Calculated properties

Q: What does r²SCAN on r²SCAN+rVV10 geometries give for an F atom (bonded to W; one of 2 alike) of intact adsorbed WF6 on bare (001) surface of monoclinic HfO2 (θ = 0.95 nm⁻²) (remark: the surface is metastable, as it has a lower form; at best metastable, as a reacted form is lower; a bond of the surface opens; less sure, as electrons probably drifted into a level that the hole pulls down)?
A: The final-state partial charge on F from Bader analysis, including the charge of the core hole is 0.08 e and the core-hole-induced increase in the adsorbate's Bader electron count (overestimates CT) is 0.32.